ωB97X-D3(BJ) gives the gas-phase insertion Si(CH3)3(N(CH3)2) + GeH2 → CH3GeH2Si(CH3)2N(CH3)CH3 a q(Si) (Hirshfeld, product) of 0.32 e and a q(Ge) (Hirshfeld, product) of 0.18 e.